DFT results

- HfO2 in Pca21, C on O's site, charge +3, spin 1/2, on the O site with 4 Hf at a mean 2.18 Å, about C1 symmetry, nucleus: O with 1 C at 1.39 Å and 3 Hf at 2.15 to 2.44 Å, 1.39 Å from the atom with the most spin: PBEsol on HSE06 geometries (remark: the electron may be partly the host's own) isotropic hyperfine interaction with the oxygen-17 nucleus -4.04 MHz, uniaxial hyperfine constant b of the oxygen-17 nucleus (A∥ = a + 2b) -15.2 MHz, ¹⁷O NQCC -6.20 MHz, spin density integrated over the atom's Voronoi cell 0.095 electrons
- quartz (SiO2) in P3_221, As on the Si site, charge 0, spin 1/2, about C2 symmetry, nucleus: O with 1 Si at 1.62 Å and 1 As at 1.82 Å, 1.82 Å from the atom with the most spin, mean of 2 alike: DFT-HSE06 (remark: this charge is never the stable one) isotropic hyperfine interaction with the oxygen-17 nucleus -128 MHz, uniaxial hyperfine constant b of the oxygen-17 nucleus (A∥ = a + 2b) -39.9 MHz, ¹⁷O NQCC -6.04 MHz, quadrupole asymmetry parameter 0.66, spin density integrated over the atom's Voronoi cell 0.230 electrons, l = 0 projected spin population in the atom's PAW sphere 0.015 electrons